{"formula": "interfacial As_Ge or As_Si defect in the Si0.5Ge0.5/Si(001) heterostructure", "case": "areal density 1.69 × 10¹⁴ cm⁻²", "xc": "r²SCAN", "remark": "the alloy is an ordered stand-in", "energy of segregation from the silicon interior to the interface [eV]": 0.01, "E(solute at interface) − E(solute in bulk Si0.5Ge0.5) [eV]": -0.08, "partitioning energy (bulk Si0.5Ge0.5 minus bulk Si) [eV]": 0.09}
{"formula": "Fm-3m Pd(111) on Fd-3m Lu2Sn2O7(110)", "xc": "r²SCAN+rVV10", "remark": "this method failed a lab check: work of separation", "ideal work of separation (W_sep) [J/m²]": 1.17}
{"formula": "monoclinic ScNbO4 (010) deposited on orthorhombic BeSiN2 (010)", "xc": "r²SCAN+rVV10", "ideal work of separation (W_sep) [J/m²]": 2.60, "shortest interfacial contact distance [Å]": 1.64, "interface dipole [eV]": -0.77}
{"formula": "cubic Mo3Si (100) deposited on SiO2 (001) (P41212)", "xc": "r²SCAN+rVV10", "shortest interfacial contact distance [Å]": 2.14, "interface dipole [eV]": -2.29}
{"formula": "Rh (100)/SnS monolayer contact", "xc": "r²SCAN+rVV10", "remark": "the sheet didn't stay whole", "unrelaxed work of adhesion [J/m²]": 2.711, "vertical distance between the monolayer and the surface [Å]": 2.011, "work function Φ of the contact [eV]": 5.201, "change in vacuum level upon adsorption of the 2D material [eV]": -1.421}
{"formula": "orthorhombic SrHfO3 (010) deposited on cubic Ir (100)", "xc": "r²SCAN+rVV10", "remark": "an idealized interface; this method failed its lab check", "inverse areal capacitance of the interface with ions held fixed [m²/F]": -1.7, "frozen-ion interfacial contribution to the equivalent oxide thickness [Å]": -0.6}
{"formula": "amorphous Sm0.7B0.3O1.5 on GaN", "xc": "r²SCAN", "remark": "a learned potential made the glass", "gate insulator density ρ_ins [g/cc]": 6.052, "optical dielectric constant of the insulator": 3.505}
{"formula": "monoclinic ScAl3N4 (010) deposited on tetragonal MoO2 (101)", "xc": "r²SCAN+rVV10", "remark": "an idealized interface; this method failed its lab check", "inverse areal capacitance of the interface with ions held fixed [m²/F]": 0.0, "frozen-ion interfacial contribution to the equivalent oxide thickness [Å]": 0.0}
{"formula": "ZrOs/AlN (0001) interface", "xc": "r²SCAN", "γ_int [J/m²]": 2.34}
{"formula": "Imm2 Cu2GeTe3(010) on Amm2 BaTiO3(100)", "xc": "r²SCAN+rVV10 with HSE06 band edges", "remark": "this method failed a lab check: a barrier's change between two metals on one substrate", "Ec − EF at the interface [eV]": 2.13, "EF − Ev at the interface [eV]": 1.39}
{"formula": "cubic AlP (110)/cubic SiGe (110) heterointerface", "xc": "r²SCAN+rVV10", "remark": "not checked against measurements", "valence band offset of the film with respect to the substrate [eV]": -1.50, "conduction band offset of the film with respect to the substrate [eV]": -0.30}
{"formula": "hexagonal YSi2 (10-11) deposited on monoclinic SnNb2O6 (100)", "xc": "r²SCAN+rVV10", "shortest interfacial contact distance [Å]": 3.02, "interface dipole [eV]": 0.10}